Simulation summary

HfZrNbN₃(110) slab (I4mm, No. 107), 4.5-Å-thick slab | DFT (PBE) | work function 2.79 eV
CoRu(001) slab (Cmcm, No. 63), 11.7-Å-thick slab | DFT (PBEsol) | work function 5.15 eV
YScAuGa (P-43m), Ti substituting for Y, 1 in 8 | DFT (PBEsol) | substitution energy 0.82 eV
PdNiSi2 (P21/m), (001) surface, 5.8 Å film | DFT (r2SCAN) | electronic density of states near the Fermi level (within about 0.2 eV) 0.508 states/eV per atom
CsLiAu₂S₂ (C2/m, No. 12) | PET-OMat-S (machine-learned potential) | cell volume per atom 32.6 Å³ per atom
LiBeIrCu(110) slab (F-43m, No. 216), 3.9-Å-thick slab | DFT (PBEsol) (remark: doubtful) | electronic density of states near the Fermi level (within about 0.2 eV) 0.368 states/eV per atom
ordered Sb₂Se₁.₅Te₁.₅ (C2/m, No. 12) | PET-OMat-S (machine-learned potential) | arithmetic mean of the Voigt and Reuss shear moduli 9.67 GPa | VRH Young's modulus 23.46 GPa | Poisson's ratio (Voigt–Reuss–Hill average) 0.213 | polycrystalline P-wave velocity 2.162 km/s | transverse sound velocity vt of the polycrystalline aggregate 1.306 km/s | Debye temperature (elastic) 134.8 K
Hf2CoCu (P4/mmm), neutral Hf-on-Co antisite, 32-atom cell | DFT (PBEsol) | mean radial shift ⟨Δr⟩ of the defect's first neighbours (negative if inward) 0.115 Å | maximum displacement of a host atom from its unrelaxed position 0.115 Å